First-principles data

| Formula | System | Theory | Unpaired electrons (charge +2) | Unpaired electrons (charge +1) | Unpaired electrons (charge 0) |
|---|---|---|---|---|---|
| beta-Ga$_2$O$_3$ | $\mathrm{Sb_{Ga}}$ center, 4i Wyckoff site, 6 O neighbours, mean distance 2.00 Å | DFT-r2SCAN | 0.0 | 1 | 0.0 |